Calculated properties

transition state 2 for oxidative attack of aqueous H$_{2}$O$_{2}$ on the Al-N bond of the AlN model cluster Al(OH)$_{2}$(H$_{2}$O)-NH$_{2}$, 3 further explicit waters, etchant at 1 mol/L, multistep oxidation; at this point: N-O forms, Al-N breaks, O-O breaks and H transfer by B3LYP-D4/C-PCM -> internuclear distance of the scissile Al–N bond to the leaving group 2.565 Å, imaginary frequency magnitude 493 1/cm
transition state of the gas-phase ligand exchange Ta((CH3)3CN)(N(CH3)2)3 + Al(CH3)3 → Ta((CH3)3CN)(N(CH3)2)2(CH3) + Al(N(CH3)2)(CH3)2, singlet path by ωB97X-D3(BJ) -> r_Al–N (forming bond) 2.52 Å, BO_Mayer(Al–N) of the forming bond 0.20
reactant complex of the gas-phase ligand exchange Cu(iPr-amd) + Al(N(CH3)2)3 → Cu(N(CH3)2) + Al(N(CH3)2)2(iPr-amd), singlet; iPr-amd: N,N'-diisopropylacetamidinate by ωB97X-D3(BJ) -> Al–N distance (bond formed in the reaction) 3.72 Å, Mayer bond order (MBO) of the Al–N bond created during the reaction 0.00